At the HSE06 ΔSCF on r2SCAN geometries level, Ag on Hf's site in HfZrO4 [Pc] (polar orthorhombic phase, Hf and Zr in alternate (001) planes, charge -1, atom: Ag with 6 O at 2.02 to 2.58 Å, part of the defect) (remark: such values missed their lab check, which had only other elements) shows an Ag 3d binding energy minus that of silver substituting for hafnium in charge state -3 of 3.80 eV.